DFT results

Within r2SCAN, FeO6PtSr2 (No. 148) (fixed Ca2FePtO6 cell) is found to have a net magnetic moment of 0.5 μB per atom.

Within r²SCAN+D3(BJ), Cu3Nb2S8 (No. 164) (fixed Pd3Nb2S8 cell) is found to have a net magnetic moment of 0.2 μB per atom.

Within LDA, CoFe3IrPd (No. 156) is found to have a net magnetic moment of 1.5 μB per atom.

Within HISS, S6Se4VZr4 (No. 156) is found to have a net magnetic moment of 0.1 μB per atom.

Within optB88-vdW+U, BiBr6Cr (No. 5) is found to have a net magnetic moment of 0.4 μB per atom.

Within BEEF-vdW, FePdS2 (P-6m2) is found to have a net magnetic moment of 0.5 μB per atom.

Within optB86b-vdW, Ge2NpRh2 (No. 139) is found to have a net magnetic moment of 0.8 μB per atom.

Within HSE06, AlCu2FeO4 (No. 164) is found to have a net magnetic moment of 0.1 μB per atom.

Within r2SCAN, Fe2IrPd8 (No. 12) is found to have a net magnetic moment of 0.9 μB per atom.

Fe4MnPd4Pt3 (No. 47) was studied in v2-sregTM (remark: not the ground state), where its net magnetic moment equals 1.5 μB per atom.

BPt6V2 (No. 225) was studied in LDA, where its net magnetic moment equals 0.6 μB per atom.

FeNi3 (No. 47) was studied in r²SCAN+rVV10, where its net magnetic moment equals 1.3 μB per atom. As measured, Fe0.25Ni0.75 (Pm-3m) has a saturation moment per atom of 1.22 μB (single crystal, 300 K, atomically ordered, volume magnetization).